DFT results

- MgRh2Ni [I-4m2], neutral N in an interstitial position, cell size N_atoms = 32: PBEsol (remark: doubtful: the average over energy may be far from the value at the Fermi level itself, and can even change the other way) mean density of states in a window of roughly ±0.4 eV centred on E_F 1.071 states/eV per atom
- CaAu2Si2, (100) film, about 11 Å thick, with Cu for the outermost Au: PBEsol mean density of states in a window of roughly ±0.2 eV centred on E_F 0.437 states/eV per atom
- ScAl2GaO6 [R3], substitutional Zn on the Al site (site 2 of 2), substitution level 1/8: r2SCAN calculated widest DOS gap near the Fermi level E_F 5.021 eV, calculated energy of the lowest unoccupied state relative to the highest occupied state 0.000 eV
- BaFeRhAs2 [I-4m2], (100) surface, 6.0 Å film: mTASK vacuum work function 2.7 eV
- V2GaC [P63/mmc], Br substituting for C, 1 in 8: HISS mean density of states in a window of roughly ±0.4 eV centred on E_F 0.395 states/eV per atom
- Y3BiO6 [R-3]: vdW-DF2 calculated widest DOS gap near the Fermi level E_F 2.902 eV, calculated energy of the lowest unoccupied state relative to the highest occupied state 2.902 eV
- La8AgSn2 [C2/m]: r²SCAN+rVV10 formation energy per atom -0.4 eV/atom
- Na2TlFeO4 [P2/m]: PBEsol calculated energy of the lowest unoccupied state relative to the highest occupied state 0.124 eV